Computed values

compound & space group & system & theory & remark & computed bandgap [eV] & lab value \\
\hline
RbNaZnS₂ & C2/c & (100) surface, 10.1 Å film & HSE & - & 2.55 & - \\
Zn₂CdHg₄STe₆ & Cm & - & HSEsol & - & 0.51 & - \\
CdHg2ZnS4 & I-42m & - & HISS+SOC & - & 1.78 & - \\
Hf₂Ni₄ZnAl & P3̄m1 & - & DFT-LDA & - & 0.00 & - \\
Ni₂CuSn₄ & R3̄m & (101̄1) surface, 3.6 Å film & HSE & - & 0.00 & - \\
LiLuTe₂ & R3̄m & (112̄0) surface, 14.7 Å film & r²SCAN & - & 1.45 & - \\
AgSb₂Te₄ & R3̄m & nanosheet, 2 layers & HSE06+D3(BJ) & - & 0.00 & - \\
Fe3Co3NiPt & C2/m & - & HSE & doubtful: it relaxed to a cell whose proportions differ from the given one's by over 8% & 0.00 & - \\
KTlCu2Cl4 & I222 & (010) surface, 11.0 Å film & HSE & - & 4.18 & - \\
NaHgPS₄ & I4̄ & - & HISS & - & 3.87 & - \\
Ti2Ta2Zn & Fmmm & - & HSE & - & 0.00 & - \\
CdHg4S2Se3 & Imm2 & (100) surface, 8.5 Å film & r²SCAN & - & 0.96 & - \\
ZrMo₄ & - & slab model of the (100) surface, about 7 Å thick ({210} on the underlying cubic axes) & HSE12s+SOC & - & 0.00 & - \\
Ga2Al2AsSb3 & Cm & (010) surface, 6.4 Å film & HSE & - & 0.60 & - \\
B19 MoPt & - & (110) surface, 8.1 Å film & HSE & - & 0.00 & - \\
PtGaSi & - & slab model of the (101) surface, about 10 Å thick (on the ordered crystal's own axes) & HSE & - & 0.00 & - \\
In₂CoNiSb₂ & - & slab model of the (112̄0) surface, about 9 Å thick ({110} on the underlying cubic axes) & HSE & - & 0.00 & - \\
HfTi₂C₂N & I4mm & (110) surface, 4.4 Å film & r2SCAN+SOC & - & 0.00 & - \\
Ga2AlP3 & Cc & - & SCAN & - & 1.91 & - \\
La3RuTe & C2/m & (010) surface, 8.6 Å film & r²SCAN & - & 0.00 & - \\
MgRuGa & I4mm & - & GGA-PBEsol & - & 0.00 & - \\
Cs₂VCl₄Br₂ & I4/mmm & (101) surface, 11.9 Å film & HSE12s & - & 2.26 & - \\
Ga₂Al₃P₄As & Imm2 & - & GGA-PBEsol & - & 1.38 & - \\
Sn4GeTe5 & R-3m & (11-20) surface, 6.6 Å film & HISS & doubtful: the cells may differ in a second way, such as a distortion that only some of them made, so their differences needn't come from the stated change & 0.36 & - \\
Y₃Pd₂ & P4/mbm & (100) surface, 15.4 Å film & HSE & - & 0.00 & - \\
GdTaO₄ & P2/c & (010) surface, 5.5 Å film & HISS & doubtful: the k-points may have missed a band edge, or a crossing of bands & 6.93 & - \\
Cu2GeSe3 & Cmc21 & (100) surface, 5.8 Å film & HSE & - & 1.70 & bulk Cu2GeSe3 (tetragonal): band gap 0.79 eV (77 K, photoconductivity) \\
InAl₂P₂Sb & I4̄m2 & (100) surface, 8.2 Å film & DFT-LDA & - & 0.82 & - \\
Zr₂NiGe₂ & C2/m & (010) surface, 7.9 Å film & HSE & - & 0.00 & - \\
CrIrGa₂ & Fm3̄m & - & HSE & - & 0.00 & - \\
Au5Zn2 & C2/c & (100) surface, 12.7 Å film & GGA-PBEsol & - & 0.00 & - \\
MnNiF₆ & R3̄ & (112̄0) surface, 7.4 Å film & r2SCAN+rVV10 & - & 0.00 & - \\